Simulation summary

1. Li2CdI4 in I-4: hybrid DFT (HSE06) calculated direct gap E_g^dir 3.96 eV, calculated band-gap energy (incl. SOC) 3.61 eV, calculated direct band gap with SOC 3.61 eV
2. La6Al2Sn in Immm: DFT (r2SCAN) unscreened plasma frequency 1.43 eV, root-mean-square Fermi velocity 1.75 ×10⁵ m/s, ρ_0λ product 46.2 ×10⁻¹⁶ Ω m², smallest intraband plasma frequency 1.20 eV, largest intraband plasma frequency 1.60 eV, resistivity–mean free path product along the best axis 38.8 ×10⁻¹⁶ Ω m²
3. La4ScTe5 in R-3m: r²SCAN+rVV10 cell volume per atom 31.9 Å3/atom
4. Ca2Pd4AuSb3 in P-4m2: DFT (r2SCAN) real relative permittivity (n² − k²) at 633 nm -6.4, imaginary part of the dielectric function at 633 nm 10
5. Sr2Au3Zn2 in Cmcm: DFT (r2SCAN) enthalpy of formation -0.64 eV/atom
6. Sr2SnTeSe5 in Cmc21: r²SCAN+rVV10 average Bader charge of Sr 1.55 e, average Bader charge of Sn 1.06 e, average Bader charge of Te 0.51 e, average Bader charge of Se -0.93 e
7. Ba2MgNpO6 in Fm-3m: r²SCAN+U calculated direct gap E_g^dir 3.06 eV, calculated band-gap energy (incl. SOC) 2.53 eV
8. KNa3RuO5 in C2/m: hybrid DFT (HSE06) calculated direct gap E_g^dir 2.67 eV
9. Ti5ZnSn3 in P63/mcm: DFT (r2SCAN) cell volume per atom 18.0 Å3/atom
10. CsAg7S4 in P4/n: hybrid DFT (HSE06) calculated direct gap E_g^dir 1.35 eV, calculated band-gap energy (incl. SOC) 1.35 eV
11. C26H24N6O4 in P-1: r²SCAN+rVV10 shifted to the HSE06 gap calculated absorption threshold measured from the band-gap energy 0.08 eV, threshold energy for direct absorption of 10 per micrometer 3.38 eV, direct contribution to the absorption coefficient at 589 nm 0.00 per μm, maximum theoretical PV efficiency for a 0.5-micrometer-thick absorber (direct absorption only) 3.4 %
12. AcBi2O4At in P4/mmm: r²SCAN shifted to the HSE06 gap+SOC n_o(589 nm) 2.76, refractive index along the c axis at 589 nm 2.72
13. Ba2AlS4 in P21/m: r²SCAN+rVV10 enthalpy of formation -1.88 eV/atom
14. SrLa2MgIr in P4/mmm: DFT (r2SCAN) abs. cross section per particle volume (small sphere in water, 400–700 nm) 26 μm²/μm³, abs. cross section per particle volume (small sphere in water, 700–1350 nm) 6.3 μm²/μm³
15. Ba3Ag4Ge2 in C2/m: DFT (r2SCAN) average Bader charge of Ba 1.29 e, average Bader charge of Ag -0.54 e, average Bader charge of Ge -0.87 e
16. La3PdZn3 in Imm2: DFT (r2SCAN) volume magnetization μ_0M 0.013 T, spin polarization P at the Fermi energy 6 %
17. Ba2IrCuGa6 in R-3m: DFT (r2SCAN) unscreened plasma frequency 2.92 eV, root-mean-square Fermi velocity 4.07 ×10⁵ m/s, ρ_0λ product 25.2 ×10⁻¹⁶ Ω m², smallest intraband plasma frequency 2.79 eV, largest intraband plasma frequency 3.16 eV, resistivity–mean free path product along the best axis 22.6 ×10⁻¹⁶ Ω m²
18. La2MnAgAs2O2 in P-4m2: DFT (r2SCAN) occupation n_5d per La atom 1.4, E_F-referenced center of mass of the occupied La 5d partial DOS -3.81 eV, occupation n_4f per La atom 0.2, E_F-referenced center of mass of the occupied La 4f partial DOS -2.91 eV, occupation n_3d per Mn atom 5.5, E_F-referenced center of mass of the occupied Mn 3d partial DOS -3.11 eV
19. ZnNiSi2O6 in C2/c: r²SCAN+U elastic constant C46 6.0 GPa
20. Zr3Rh2Ir in Cmmm, 193Ir nuclear gamma resonance (NGR) spectrum: DFT (r2SCAN) δ(Ir) relative to metallic Ir 2.03 mm/s
21. Pd6Cu5Al in Cmmm: DFT (r2SCAN) reflectivity at 450 nm 55 %, reflectivity at 550 nm 61 %, reflectivity at 633 nm 65 %, reflectivity at 650 nm 65 %
22. FrNaF2 in P4/nmm: r²SCAN shifted to the HSE06 gap n_∞ 1.52, ε_∞ 2.31, n at 589 nm 1.53, long-wavelength refractive-index anisotropy 0.007, birefringence at 589 nm 0.008, reciprocal dispersive power 74
23. CaCeAc2P4 in P2/m: r²SCAN+rVV10 effective mass of electrons along the crystallographic b axis 0.38 mₑ, effective electron mass m*_e (∥ [101]) 0.42 mₑ, effective electron mass m*_e (∥ [10−1]) 2.4 mₑ
24. SrCa3Pd in Amm2: DFT (r2SCAN) enthalpy of formation -0.30 eV/atom